[PBEsol] BaCaTiSnO6 [F-43m, no. 216] (remark: doubtful: the cell and its end members may not have kept one structure): mixing energy relative to Ba2TiSnO6 and Ca2TiSnO6 in the Fm-3m structure = 11.11 meV per atom